We ran r2SCAN on HSE06 geometries on Zr$_\text{In}$-O$_\text{i}$ in c-In$_{2}$O$_{3}$ (charge 0, spin 1/2, on the In site with 6 O at a mean 2.19 Å, about C1 symmetry, nucleus: In with 6 O at 2.09 to 2.22 Å, 3.8 Å from the atom with the most spin) (remark: this charge is never the stable one) and found that its NQCC of ¹¹⁵In is 139 MHz and its Voronoi atomic spin population ρ is 0.001 electrons.